Simulation summary

zirconium oxide in #129 by DFT-r2SCAN => calculated energy gap 3.2 eV; vs experiment: ZrO2 (phase not stated): band gap 5.8 eV (indirect)
Td-tungsten(IV) selenide, without spin polarization by r2SCAN+rVV10 => calculated energy gap 0.0 eV; vs experiment: WSe2 (P63/mmc): band gap 1.2 eV (indirect)
Si2Te in Cmcm by r2SCAN+rVV10 => calculated energy gap 0.0 eV
AlMn3NaO8 in #166 by DFT-HSE06 => calculated energy gap 4.1 eV
LaTaReO6 in P-4n2 by DFT-HSE06 => calculated energy gap 1.8 eV
Sr3Ca3Ti2Ge4O18 in P1 by DFT-HSE06 => calculated energy gap 4.6 eV
Li2FeF4 in P4/mmm by r2SCANh => calculated energy gap 3.1 eV
Y2Co3Ni in R-3m by DFT-r2SCAN => calculated energy gap 0.0 eV
C3O6 in #92 by optB86b-vdW => calculated energy gap 4.9 eV
MoCrN2 in #31 by DFT-r2SCAN => calculated energy gap 0.0 eV
Na2Se2O7 in Pnma by DFT-HSE06 => calculated energy gap 5.4 eV
SiB2O5 in #20, without spin polarization by r2SCAN+rVV10 => calculated energy gap 6.6 eV